When CdMgTe2 (space group P-4m2) is calculated with r²SCAN+rVV10, the crystallographic density D_x is 4.79 g/cc, the formation energy with respect to competing phases is 3 meV/atom and the cohesive energy E_c is 2.79 eV/atom. When Sn3Te (space group P4/mmm) is calculated with r²SCAN+rVV10, the crystallographic density D_x is 6.81 g/cc, the formation energy with respect to competing phases is 67 meV/atom, the cohesive energy E_c is 3.30 eV/atom and the electronic DOS g(E_F) is 0.37 per eV per atom. We ran r2SCAN on TiCdLi2O4 (space group I-42m) and found that its crystallographic density D_x is 4.16 g/cc and its formation energy with respect to competing phases is 59 meV/atom. When FeV3 (space group Pm-3n) is calculated with r2SCAN, the crystallographic density D_x is 6.94 g/cc, the formation energy with respect to competing phases is 13 meV/atom, the cohesive energy E_c is 4.74 eV/atom and the electronic DOS g(E_F) is 0.89 per eV per atom. We ran r2SCAN on BiPb2Ba3O9 (space group P-1) and found that its crystallographic density D_x is 8.14 g/cc, its formation energy with respect to competing phases is 0 meV/atom, its cohesive energy E_c is 4.59 eV/atom and its electronic DOS g(E_F) is 0.07 per eV per atom. We ran r2SCAN on Ag2B2SeS3 (space group C2) and found that its crystallographic density D_x is 5.10 g/cc, its formation energy with respect to competing phases is 81 meV/atom and its cohesive energy E_c is 3.95 eV/atom. We ran r²SCAN+rVV10 on MoNb2Hf (space group Immm) and found that its crystallographic density D_x is 10.57 g/cc, its formation energy with respect to competing phases is 19 meV/atom, its cohesive energy E_c is 6.61 eV/atom and its electronic DOS g(E_F) is 1.01 per eV per atom. We ran r2SCAN on Pd2La (space group Cmcm) and found that its crystallographic density D_x is 9.17 g/cc, its formation energy with respect to competing phases is 22 meV/atom, its cohesive energy E_c is 4.88 eV/atom and its electronic DOS g(E_F) is 0.43 per eV per atom. When In2Mg3Se6 (space group R3) is calculated with r²SCAN+rVV10, the crystallographic density D_x is 4.23 g/cc, the formation energy with respect to competing phases is 39 meV/atom and the cohesive energy E_c is 3.53 eV/atom. We ran HSE06 on AgY2Te (space group R-3m) and found that its crystallographic density D_x is 6.10 g/cc and its formation energy with respect to competing phases is 107 meV/atom. We ran r2SCAN on FeNbSb (space group F-43m) and found that its crystallographic density D_x is 8.64 g/cc, its formation energy with respect to competing phases is -17 meV/atom and its cohesive energy E_c is 4.79 eV/atom. When TiNiSb (space group F-43m) is calculated with r2SCAN, the crystallographic density D_x is 7.31 g/cc, the formation energy with respect to competing phases is 53 meV/atom, the cohesive energy E_c is 4.50 eV/atom and the electronic DOS g(E_F) is 0.73 per eV per atom. As measured, InPO4 (Cmcm) has a density of 4.9 g/cm³. We ran r2SCAN on CrVO4-type InPO4 (space group Cmcm) and found that its crystallographic density D_x is 4.78 g/cc, its formation energy with respect to competing phases is -60 meV/atom and its cohesive energy E_c is 5.11 eV/atom. When Al7ZnSr2 (space group P4mm) is calculated with r2SCAN, the crystallographic density D_x is 3.31 g/cc, the formation energy with respect to competing phases is -4 meV/atom, the cohesive energy E_c is 3.31 eV/atom and the electronic DOS g(E_F) is 0.20 per eV per atom. Experimentally, NiSe2 (Pnnm) has a density of 6.73 g/cm³ (marcasite, from X-ray cell). We ran r2SCAN on kullerudite (NiSe2) and found that its crystallographic density D_x is 6.42 g/cc, its formation energy with respect to competing phases is -32 meV/atom and its cohesive energy E_c is 3.56 eV/atom. When AlKSb4 (space group Pnma) is calculated with r²SCAN+rVV10, the crystallographic density D_x is 4.66 g/cc, the formation energy with respect to competing phases is -20 meV/atom and the cohesive energy E_c is 2.95 eV/atom.